Au₆GaSn₂ intermetallic (C2/m, #12); DFT-r2SCAN; electric field gradient V_zz at Ga: 12.5 ×10²¹ V/m²; EFG asymmetry (Ga): 0.07; modulus of the gallium nuclear quadrupole coupling e²Qq/h: 51.6 MHz; highest nuclear quadrupole resonance frequency of gallium: 25.8 MHz; electric field gradient V_zz at Sn: -7.55 ×10²¹ V/m²; EFG asymmetry (Sn): 0.33
yttrium technetium oxide Y₆TcO₁₂ (R-3, #148); DFT-r2SCAN; electric field gradient V_zz at Y: -13.6 ×10²¹ V/m²; EFG asymmetry (Y): 0.39; electric field gradient V_zz at Tc: -12.4 ×10²¹ V/m²; EFG asymmetry (Tc): 0.00; modulus of the technetium nuclear quadrupole coupling e²Qq/h: 38.7 MHz; highest nuclear quadrupole resonance frequency of technetium: 6.45 MHz